formula  space group  system  theory  remark  result
m-hafnium oxide  -  yttrium–aluminum complex (Y_{Hf}–Al_{Hf}), charge -1, spin 1/2, about C1 symmetry, nucleus: O with 1 Al at 1.88 Å, 1 Hf at 2.14 Å and 1 Y at 2.53 Å, with the most spin  r²SCAN on HSE06 geometries  this charge is never the stable one; in a test radical the isotropic part was over 25% off the all-electron value  ¹⁷O A_iso -82.8 MHz; anisotropic part b of the ¹⁷O hyperfine interaction (A∥ = a_iso + 2b) -80.6 MHz
sinoite (disilicon dinitride oxide)  -  phosphorus–carbon complex (P_{Si}–C_{N}), charge +1, spin 1/2, about C1 symmetry, nucleus: C with 1 P at 1.73 Å and 2 Si at 1.83 to 1.84 Å, part of the defect and with the most spin  HSE06  -  A_iso(¹³C) 67.5 MHz; b(¹³C) (where A∥ = a + 2b) 68.2 MHz; Voronoi atomic spin population ρ 0.784 electrons; s-orbital spin population in the atom's PAW sphere 0.023 electrons; atomic p spin population ρp (PAW sphere) 0.380 electrons
Si(100)-2×1 surface with one NH₂ and one H per dimer and all NH₂ groups aligned on one side of the row  -  reaction N-H* + ZrCp(NMe2)3 → N-Zr(C5H5)(NMe2)2* + HNMe2 (first ligand exchange), simulation box cross-sectional area: 1.18 nm2  transition-state theory on HSE06-D3(BJ)//r²SCAN+rVV10  r2SCAN+rVV10 missed its lab check on barriers  base-10 log of the elementary-step rate constant, in s⁻¹, from the adsorbed initial state at 100 °C 6.1; base-10 log of the elementary-step rate constant, in s⁻¹, from the adsorbed initial state at 200 °C 7.2; base-10 log of the elementary-step rate constant, in s⁻¹, from the adsorbed initial state at 300 °C 8.0; base-10 log of the elementary-step rate constant, in s⁻¹, from the adsorbed initial state at 400 °C 8.5
SiH₃CH₃(ads) → CH₃(ads) + SiH₃(ads) on Si-terminated MoSi₂(112) (tetragonal phase) precovered with 9.7×10¹⁴ CO per cm²  -  slab area 1.24 × 10⁻¹⁴ cm² per cell  optB88-vdW//rev-vdW-DF2  the same calculation in rev-vdW-DF2 missed its lab check on clean surfaces' barriers; the layer has a lower arrangement that the search missed; the barrier may be too high, as the path starts above the reactants' lowest state; the surface itself rearranges; counts from the reactant's rearranged layer; the top may be too high, as its layer is in a higher form than the reactant's; may include a further rebuilding of the surface; only an estimate, as no saddle converged  transition-state energy relative to the gas-phase reactant 1.85 eV
V–O bond cleavage in VO(OH)₂-OVO(OH)₂ (a cluster model of V₂O₅) by HF₂⁻ in aqueous solution  -  extra explicit waters: 3, etchant: 1 M, path: new group binds to the metal first  PBE0-D3(BJ)/SMD//B3LYP-D4  this method missed its lab check; in ωB97M-V/SMD it lies below a neighboring minimum, so is no barrier from that side; includes the metal's uptake of water; the metal may hold too few waters; forms with a further bridge, which can be much lower, were left out  ΔG‡ for H transfer via TS3 measured from the separated reactants at 25 °C 3.1 kJ mol⁻¹
FeF₃(011̄2), fivefold site  -  reaction Fe* + 3 F* + 2 CH4(g) → Fe vacancy + FeF(CH3)2(g) + 2 HF(g) at a top Fe atom (originally bonded to 5 F), periodic surface cell, 1.33 nm² in area  ωB97M-V//r²SCAN+rVV10  r2SCAN+rVV10 missed its lab check on which materials etch  overall reaction energy, normalized per atom removed 7.38 eV
H_i in a-In-Sn-Zn-O (In:Sn:Zn = 3:1:2)  -  number of atoms: 145, sample index: 2, Fermi level: CBM, reference: ½H₂  HSE06  a learned potential made the glass; not checked against measurements  defect formation energy at the lowest-energy site, q = +1 -1.35 eV; formation energy at the most stable site in charge state -1 (hydride only at charge -1) 0.98 eV
amorphous SiO_x (x = 1.75) in a supercell of composition Si₄₀O₇₀  -  reaction Si-Si + HCl → Si-Cl + H-Si of one molecule with one Si-Si bond, one typical site, d(Si–Si) = 2.34 Å, attacked Si bound to 3 O + 1 Si, leaving Si to 3 O + 1 Si, ∠(attacked–leaving–neighbor) = 102°, 115°, 120°  r²SCAN+rVV10  not checked against measurements; the glass is a bond-switching model  relative energy ΔE of the reactant complex (free gas + empty glass = 0) -0.24 eV
the reaction CH3CH(CH3)OH* → CH3CH(CH3)O* + H* on Ir(111) precovered with 7.8 Cl per nm²  -  1.03 nm² cell  harmonic transition-state theory on optB88-vdW//rev-vdW-DF2  the same calculation in rev-vdW-DF2 missed its lab check on clean surfaces' barriers; the layer rearranges into a higher form than its reference, and a lower one may exist; the barrier may be too high, as the path starts above the reactants' lowest state; the search may have missed a lower arrangement of the layer; may be too fast, as any rise to the separated fragments isn't counted  log10 of the rate constant of the forward reaction in s⁻¹ at 200 °C 0.3; log10 of the rate constant of the forward reaction in s⁻¹ at 300 °C 2.5; log10 of the rate constant of the forward reaction in s⁻¹ at 400 °C 4.1
Ru(tmm)(CO)3 adsorbed on Ru(10-15) precovered with 8.9 CO per nm²  -  1.69 nm² cell, tmm: trimethylenemethane  r²SCAN+rVV10//rev-vdW-DF2  the same calculation in rev-vdW-DF2 missed its lab check on clean surfaces; an adsorbed state may be short-lived; it may split as it lands  adsorption energy difference from the bare surface (positive if weaker) 1.77 eV
zircon (ZrSiO₄)  -  copper-on-silicon substitution  HSE06  -  d_min(Cu–O), q = +1 1.73 Å; Cu displacement from the ideal lattice site, charge state +1 0.22 Å; d_min(Cu–O), q = 0 1.77 Å; Cu displacement from the ideal lattice site, charge state 0 0.00 Å; d_min(Cu–O), q = -1 1.80 Å; Cu displacement from the ideal lattice site, charge state -1 0.01 Å
zinc-doped SiGe (F-43m) with a dopant concentration of 7.3×10²⁰ atoms/cm³ (3.12% of the silicon replaced)  -  ordered alloy, neutral dopants in a periodic supercell, undoped r2SCAN lattice parameters, without SOC  LAK on r²SCAN geometries  the same calculation in HSE06 missed its lab check  theoretical change in Eg with doping (host-like valence edge to host-like conduction edge) -0.207 eV
a Ga dangling bond (backed by three N) near the interface of SiO2 on the polar faces of Al0.25Ga0.75N  -  0.6 Å into the Al0.25Ga0.75N from interface 1, the metal face, (0001), of Al0.25Ga0.75N against SiO2, total charge 0, reaction: among the atoms of Ga-H + HF, a step that breaks Ga-H and O-H and forms Al-F, Ga-O, Ga-O and H-H  r²SCAN+rVV10  one path at one site in one model; a more direct path may be much lower; may include a change elsewhere in the stack; more than one step, with one saddle converged; not checked against measurements  forward activation energy 0.82 eV; reverse barrier 0.34 eV
h-boron nitride  -  hydrogen–oxygen complex (Hᵢ–O_{N}), at the measured lattice, charge +1, spin 1/2, about Cs symmetry, nucleus: O with 3 B at 1.47 to 1.55 Å, part of the defect, 2.21 Å from the atom with the most spin  r²SCAN on HSE06 geometries  -  eQV_zz/h at the ¹⁷O nucleus 5.29 MHz; Voronoi atomic spin population ρ 0.038 electrons
beta-gallium oxide  C2/m, #12  lithium–iron complex (Li_{Ga}–Fe_{Ga}), ground-state configuration in each charge state  HSE06  its two charges lie on unlike sites or axes; not checked against measurements  transition level ε(-/2-) measured from the VBM 1.77 eV; pressure derivative of the (-1/-2) level position above the valence-band maximum 33 meV/GPa; linear pressure coefficient of E_CBM − ε(-1/-2) 13 meV/GPa
C  Fd-3m  S on C's site next to interstitial H, charge 0, Cs symmetry, atom: the defect's H, with 1 S as neighbours  r²SCAN  -  on-site force constant along the stiffest axis (all other atoms fixed) 35.8 eV/Å²; intermediate principal value of the onsite force-constant tensor Φii (all other atoms clamped) 14.6 eV/Å²; self-force constant along the softest principal axis with the rest of the lattice frozen 11.5 eV/Å²; ΔZPE (H − D, harmonic approximation) 123 meV
amorphous oxide with a metal composition of In:Ga:Zn = 5:1:3  -  O vacancy holding one H (charge 0; as H on metal; the missing O was bonded to 2 In and 2 Zn; nearest metals Zn at 2.0 Å, In at 2.1 Å, In at 2.1 Å, Zn at 3.2 Å and Zn at 3.5 Å)  LAK on r²SCAN geometries  not checked against measurements; a learned potential made the glass; it may ionize in a larger cell; this form is never the stable one in HSE06  In, Ga and H hyperfine-induced ESR width (SD of the full spectrum about its centre) 359.1 mT; standard deviation of the complete electron paramagnetic resonance line shape from hyperfine coupling to all indium, gallium and hydrogen nuclei but the single largest contributor 109.0 mT; spin-density participation ratio normalised to a cell of about 170 atoms 0.049
surface-bound SiCl₂N(CH₃)₂ on (210)-oriented HfSi (silicon termination, axial lengths b < c < a)  -  -  RPBE//rev-vdW-DF2  the same calculation in rev-vdW-DF2 missed its lab check; some starts fell apart, so it may be short-lived  formation energy relative to CH₄(g), NH₃(g), SiH₄(g), HCl(g) and H₂(g) -0.09 eV
tungsten diselenide  -  W primary knock-on atom (PKA), 2H stacking, CN = 6 (Se), 150-atom cell, 0 K, cell parameters from r2SCAN+rVV10, launched in the [0.69 0.31 -1 -0.51] direction, 31° off the nearest bond, miss distance 1.3 Å from the Se atom 2.2 Å in front  r²SCAN molecular dynamics  not checked against measurements  threshold displacement energy for any permanent damage 26.0 eV; displacement threshold Td for generating any Frenkel pair 26.0 eV
rhodium aluminide  Pm3̄m, #221  K in solid solution, chemical potentials bounded by the elemental phases or spontaneous vacancy formation, competing compounds not considered  optB86b-vdW on r²SCAN geometries  the same calculation in r2SCAN missed its lab check; may not be converged with the cell's size; this route is in doubt  Q (V_Rh mechanism, equilibrium, Rh-rich, from the most stable site) 8.04 eV; activation energy for Rh-vacancy-mediated diffusion at equilibrium under Al-rich conditions, referenced to the most stable site 2.91 eV
am-InGaZnO₄  -  O atom (bonded to 2 In and 2 Zn; 2.81 Å from the defect) at an O vacancy with one H 3.4 Å away (charge -1; as H on metal; the missing O was bonded to 3 In and 1 Ga; the metals nearest to the vacant site are Ga at 1.5 Å, Zn at 1.9 Å, Ga at 2.2 Å, Zn at 3.2 Å and Ga at 3.3 Å)  HSE06 on r²SCAN geometries  such values missed their lab check; a learned potential made the glass; metals trap two of the electrons, and in HSE06 such forms are almost never as stable as charge +1  ¹⁷O quadrupole coupling constant (C_Q) 4.01 MHz
amorphous oxide with a metal composition of In:Ga:Zn = 4:1:1  -  O atom (neighbours Ga at 1.83 Å (which has 4 O), In at 2.08 Å (6 O), In at 2.12 Å (5 O); 2.74 Å from the defect) at interstitial H (charge -1; as H on metal; nearest metals Zn at 1.6 Å, In at 2.4 Å, Ga at 2.9 Å, In at 3.0 Å and In at 3.0 Å)  r²SCAN  not checked against measurements; a learned potential made the glass; usually not the lowest form at this charge; without the cell's charged background, about 0.2 eV higher per unit of positive charge; with the core hole its sign may differ  initial-state O 1s core-level shift (CLS) from the mean O binding energy in the defect-free film -0.34 eV; initial-state O 1s core-level binding energy shift relative to the same atom in the defect-free structure -0.68 eV
diffusion of the pair of substitutional Sb and a vacancy on Si sites along the (101) twin boundary in C54 TiSi2  -  axis convention a < b < c (shortest to longest)  r²SCAN  not checked against measurements  defect formation energy at the boundary minus that of the same defect in bulk TiSi₂ -1.17 eV
HfN  Fm-3m  randomly placed W atoms on Hf sites, 12.0 per 100 lattice sites, or 24% of the Hf sites, atoms at rest, averaged over directions  r²SCAN + Kubo-Greenwood on PBEsol geometries  -  residual (zero-temperature) resistivity 169 uOhm cm; residual resistivity per unit defect concentration 14 μΩ cm per % of sites